Relaxed structures from a DFT study of NH2NH adsorbed on Mo(110) precovered with 12.5 CO per nm²

They can include metastable forms and reference structures, such as a clean host or a free molecule. Learned potentials proposed many of the starting structures, and made any amorphous part.

A slab (C14H3Mo64N2O14), relaxed in rev-vdW-DF2 with the first 32 atoms held:
97
Lattice="10.9074 0 0 -3.6358 10.2836 0 0 0 22.5" pbc="T T F"
Mo 0 0 6
Mo 2.727 0 6
Mo 5.454 0 6
Mo 8.181 0 6
Mo -0.909 2.571 6
Mo 1.818 2.571 6
Mo 4.545 2.571 6
Mo 7.272 2.571 6
Mo -1.818 5.142 6
Mo 0.909 5.142 6
Mo 3.636 5.142 6
Mo 6.363 5.142 6
Mo -2.727 7.713 6
Mo 0 7.713 6
Mo 2.727 7.713 6
Mo 5.454 7.713 6
Mo 0.909 1.285 8.226
Mo 3.636 1.285 8.226
Mo 6.363 1.285 8.226
Mo 9.089 1.285 8.226
Mo 0 3.856 8.226
Mo 2.727 3.856 8.226
Mo 5.454 3.856 8.226
Mo 8.181 3.856 8.226
Mo -0.909 6.427 8.226
Mo 1.818 6.427 8.226
Mo 4.545 6.427 8.226
Mo 7.272 6.427 8.226
Mo -1.818 8.998 8.226
Mo 0.909 8.998 8.226
Mo 3.636 8.998 8.226
Mo 6.363 8.998 8.226
Mo -0.903 2.573 10.444
Mo 1.819 2.567 10.446
Mo 4.543 2.569 10.439
Mo 7.273 2.571 10.439
Mo -1.811 5.142 10.45
Mo 3.638 5.139 10.445
Mo 6.368 5.137 10.445
Mo -0.005 7.707 10.438
Mo 5.468 7.706 10.431
Mo -0.906 10.263 10.445
Mo 7.27 10.281 10.441
Mo 5.463 0.018 10.487
Mo 0.916 5.136 10.45
Mo 2.727 7.736 10.478
Mo 8.18 7.704 10.45
Mo 4.533 10.277 10.458
Mo 0.915 1.29 12.681
Mo 3.623 1.301 12.662
Mo 6.325 1.293 12.684
Mo 9.081 1.3 12.664
Mo 2.74 3.845 12.689
Mo 5.467 3.812 12.678
Mo 0.008 3.853 12.683
Mo 8.181 3.862 12.691
Mo -0.917 6.433 12.695
Mo 1.804 6.409 12.676
Mo 4.54 6.42 12.67
Mo 7.257 6.432 12.686
Mo -1.837 9.006 12.694
Mo 3.647 8.974 12.651
Mo 6.342 9.013 12.677
Mo 0.917 9.031 12.766
N 2.411 9.416 14.318
C 5.377 9.651 14.348
C 8.418 2.064 14.413
C 0.934 6.91 14.431
C 3.691 6.86 14.441
C 6.386 7.034 14.429
C -2.76 9.525 14.44
C -0.174 9.49 14.43
C 0.296 1.889 14.52
C 3.151 1.873 14.541
C -0.723 4.427 14.49
C 2.02 4.384 14.508
C 7.43 4.51 14.462
C -1.767 6.95 14.468
C 4.794 4.185 14.559
N 6.089 0.496 14.78
H 2.41 8.787 15.138
H 5.235 0.721 15.311
H 6.891 0.611 15.422
O 5.083 9.735 15.485
O 8.24 2.14 15.57
O -0.867 4.538 15.637
O 7.314 4.654 15.611
O 0.808 7.047 15.585
O 3.511 7.044 15.582
O -1.931 7.065 15.614
O 6.227 7.178 15.575
O -2.97 9.606 15.584
O -0.241 9.572 15.6
O 0.169 2.002 15.669
O 3.08 1.974 15.698
O 4.647 4.296 15.704
O 1.881 4.498 15.656

A slab (C14H3Mo64N2O14), relaxed in rev-vdW-DF2 with the first 32 atoms held:
97
Lattice="10.9074 0 0 -3.6358 10.2836 0 0 0 22.5" pbc="T T F"
Mo 0 0 6
Mo 2.727 0 6
Mo 5.454 0 6
Mo 8.181 0 6
Mo -0.909 2.571 6
Mo 1.818 2.571 6
Mo 4.545 2.571 6
Mo 7.272 2.571 6
Mo -1.818 5.142 6
Mo 0.909 5.142 6
Mo 3.636 5.142 6
Mo 6.363 5.142 6
Mo -2.727 7.713 6
Mo 0 7.713 6
Mo 2.727 7.713 6
Mo 5.454 7.713 6
Mo 0.909 1.285 8.226
Mo 3.636 1.285 8.226
Mo 6.363 1.285 8.226
Mo 9.089 1.285 8.226
Mo 0 3.856 8.226
Mo 2.727 3.856 8.226
Mo 5.454 3.856 8.226
Mo 8.181 3.856 8.226
Mo -0.909 6.427 8.226
Mo 1.818 6.427 8.226
Mo 4.545 6.427 8.226
Mo 7.272 6.427 8.226
Mo -1.818 8.998 8.226
Mo 0.909 8.998 8.226
Mo 3.636 8.998 8.226
Mo 6.363 8.998 8.226
Mo 5.451 0.02 10.446
Mo 8.183 0.003 10.441
Mo 4.55 2.577 10.438
Mo 9.985 2.577 10.431
Mo 0.907 5.145 10.445
Mo 6.356 5.141 10.449
Mo 9.085 5.146 10.444
Mo -2.727 7.713 10.438
Mo 0.002 7.715 10.439
Mo 2.727 7.716 10.446
Mo 5.448 7.711 10.444
Mo 0.012 0.007 10.458
Mo 1.818 2.548 10.478
Mo 7.272 2.579 10.45
Mo 3.629 5.147 10.45
Mo -0.918 10.266 10.487
Mo 0.898 1.312 12.651
Mo 6.383 1.278 12.694
Mo 9.111 1.271 12.677
Mo 0.005 3.865 12.67
Mo 2.741 3.875 12.676
Mo 5.462 3.851 12.695
Mo 8.197 3.852 12.686
Mo 1.806 6.44 12.689
Mo 4.538 6.43 12.683
Mo 7.273 6.421 12.69
Mo -0.92 6.475 12.677
Mo -1.779 8.992 12.685
Mo 0.925 8.985 12.663
Mo 3.633 8.994 12.682
Mo 6.373 8.983 12.664
Mo 3.627 1.254 12.766
C 10.077 0.63 14.348
N 2.133 0.872 14.319
C 4.715 0.798 14.432
C 7.303 0.756 14.44
C 9.068 3.246 14.428
C 0.852 3.436 14.445
C 3.609 3.375 14.431
C 7.049 8.215 14.408
C 6.31 3.329 14.468
C 8.024 5.765 14.459
C 2.527 5.901 14.508
C 5.27 5.854 14.489
C 1.424 8.424 14.539
C 4.271 8.397 14.515
C -0.248 6.13 14.564
N -1.542 9.792 14.78
H 2.136 1.501 15.139
H -0.686 9.569 15.31
H -2.343 9.674 15.422
O 10.369 0.544 15.485
O 4.783 0.717 15.602
O 7.513 0.675 15.584
O 9.225 3.1 15.573
O 3.734 3.24 15.586
O 6.475 3.214 15.613
O 1.031 3.254 15.586
O 8.141 5.62 15.608
O 5.414 5.743 15.636
O 7.231 8.14 15.565
O 2.667 5.789 15.656
O -0.101 6.029 15.709
O 1.507 8.325 15.695
O 4.403 8.286 15.663

A slab (C14H3Mo64N2O14), relaxed in rev-vdW-DF2 with the first 32 atoms held:
97
Lattice="10.9074 0 0 -3.6358 10.2836 0 0 0 22.5" pbc="T T F"
Mo 0 0 6
Mo 2.727 0 6
Mo 5.454 0 6
Mo 8.181 0 6
Mo -0.909 2.571 6
Mo 1.818 2.571 6
Mo 4.545 2.571 6
Mo 7.272 2.571 6
Mo -1.818 5.142 6
Mo 0.909 5.142 6
Mo 3.636 5.142 6
Mo 6.363 5.142 6
Mo -2.727 7.713 6
Mo 0 7.713 6
Mo 2.727 7.713 6
Mo 5.454 7.713 6
Mo 0.909 1.285 8.226
Mo 3.636 1.285 8.226
Mo 6.363 1.285 8.226
Mo 9.089 1.285 8.226
Mo 0 3.856 8.226
Mo 2.727 3.856 8.226
Mo 5.454 3.856 8.226
Mo 8.181 3.856 8.226
Mo -0.909 6.427 8.226
Mo 1.818 6.427 8.226
Mo 4.545 6.427 8.226
Mo 7.272 6.427 8.226
Mo -1.818 8.998 8.226
Mo 0.909 8.998 8.226
Mo 3.636 8.998 8.226
Mo 6.363 8.998 8.226
Mo 2.726 0 10.439
Mo 5.456 0.002 10.439
Mo 8.18 0.003 10.447
Mo -0.907 2.573 10.441
Mo 7.269 2.591 10.445
Mo 0.895 5.148 10.431
Mo 6.367 5.147 10.438
Mo -0.005 7.717 10.444
Mo 2.725 7.716 10.445
Mo 8.174 7.712 10.449
Mo 7.266 10.282 10.444
Mo 1.829 2.578 10.458
Mo 4.536 2.553 10.487
Mo -1.818 5.149 10.451
Mo 3.635 5.118 10.478
Mo 5.446 7.718 10.45
Mo 0.918 1.269 12.664
Mo 3.674 1.278 12.684
Mo 6.377 1.27 12.662
Mo 9.085 1.28 12.681
Mo 0.021 3.84 12.677
Mo 8.2 3.848 12.694
Mo 2.714 3.881 12.651
Mo -0.894 6.422 12.686
Mo 1.821 6.435 12.67
Mo 4.558 6.445 12.676
Mo 7.279 6.42 12.695
Mo -1.818 8.991 12.69
Mo 0.896 9.044 12.678
Mo 3.623 9.009 12.689
Mo 6.355 9 12.683
Mo 5.445 3.824 12.766
C 0.985 3.198 14.348
N 3.951 3.439 14.318
C 1.589 0.501 14.409
C 9.12 3.325 14.44
C 6.531 3.364 14.431
C -0.024 5.814 14.428
C 5.425 5.942 14.431
C 2.669 6 14.444
C 6.868 0.703 14.538
C 9.716 0.68 14.515
C 8.127 5.899 14.468
C -1.068 8.335 14.459
C 7.086 8.422 14.489
C 4.342 8.468 14.508
C 1.567 8.687 14.562
N 3.91 2.076 14.78
H 3.954 4.069 15.138
H 4.765 1.851 15.31
H 3.109 1.96 15.423
O 1.278 3.112 15.484
O 1.77 0.425 15.566
O 9.329 3.243 15.584
O 6.599 3.281 15.601
O 0.133 5.668 15.573
O 2.848 5.818 15.585
O 5.551 5.805 15.586
O 8.291 5.784 15.613
O -0.951 8.19 15.608
O 7.23 8.311 15.636
O 6.946 0.603 15.695
O 9.846 0.568 15.664
O 4.481 8.354 15.656
O 1.714 8.583 15.707

A slab (C14H3Mo64N2O14), relaxed in rev-vdW-DF2 with the first 32 atoms held:
97
Lattice="10.9074 0 0 -3.6358 10.2836 0 0 0 22.5" pbc="T T F"
Mo 0 0 6
Mo 2.727 0 6
Mo 5.454 0 6
Mo 8.181 0 6
Mo -0.909 2.571 6
Mo 1.818 2.571 6
Mo 4.545 2.571 6
Mo 7.272 2.571 6
Mo -1.818 5.142 6
Mo 0.909 5.142 6
Mo 3.636 5.142 6
Mo 6.363 5.142 6
Mo -2.727 7.713 6
Mo 0 7.713 6
Mo 2.727 7.713 6
Mo 5.454 7.713 6
Mo 0.909 1.285 8.226
Mo 3.636 1.285 8.226
Mo 6.363 1.285 8.226
Mo 9.089 1.285 8.226
Mo 0 3.856 8.226
Mo 2.727 3.856 8.226
Mo 5.454 3.856 8.226
Mo 8.181 3.856 8.226
Mo -0.909 6.427 8.226
Mo 1.818 6.427 8.226
Mo 4.545 6.427 8.226
Mo 7.272 6.427 8.226
Mo -1.818 8.998 8.226
Mo 0.909 8.998 8.226
Mo 3.636 8.998 8.226
Mo 6.363 8.998 8.226
Mo 5.45 0.02 10.444
Mo 8.182 0.002 10.44
Mo 4.548 2.576 10.439
Mo 9.984 2.578 10.431
Mo 0.906 5.145 10.445
Mo 6.355 5.141 10.45
Mo 9.084 5.147 10.445
Mo 0.002 7.714 10.439
Mo 2.726 7.716 10.446
Mo 5.447 7.711 10.444
Mo 8.179 7.713 10.439
Mo 0.01 0.007 10.458
Mo 1.817 2.547 10.478
Mo 7.271 2.579 10.451
Mo 3.628 5.147 10.45
Mo -0.918 10.265 10.487
Mo 0.896 1.309 12.651
Mo 6.381 1.276 12.694
Mo 9.109 1.27 12.678
Mo 5.46 3.85 12.696
Mo 0.002 3.864 12.669
Mo 2.739 3.873 12.676
Mo 8.193 3.851 12.687
Mo 1.803 6.438 12.689
Mo 4.534 6.428 12.683
Mo 7.269 6.421 12.691
Mo -0.925 6.471 12.679
Mo -1.783 8.989 12.683
Mo 0.92 8.98 12.662
Mo 3.628 8.992 12.681
Mo 6.369 8.982 12.664
Mo 3.625 1.25 12.765
C 10.074 0.634 14.349
N 2.134 0.863 14.319
C 4.717 0.79 14.43
C 7.304 0.755 14.44
C 9.063 3.249 14.43
C 0.851 3.42 14.44
C 3.606 3.369 14.431
C 7.027 8.219 14.414
C 6.308 3.329 14.469
C 8.014 5.772 14.464
C 2.518 5.894 14.509
C 5.261 5.853 14.491
C 1.386 8.406 14.542
C 4.242 8.39 14.52
C -0.257 6.095 14.56
N -1.545 9.782 14.781
H 2.133 1.49 15.139
H -0.689 9.558 15.309
H -2.347 9.668 15.423
O 10.37 0.549 15.485
O 4.785 0.707 15.599
O 7.513 0.673 15.584
O 9.222 3.104 15.575
O 1.03 3.235 15.582
O 3.731 3.232 15.586
O 6.473 3.213 15.614
O 8.129 5.627 15.613
O 5.403 5.741 15.638
O 7.205 8.143 15.571
O 2.655 5.78 15.657
O -0.111 5.984 15.705
O 1.455 8.304 15.699
O 4.368 8.277 15.669
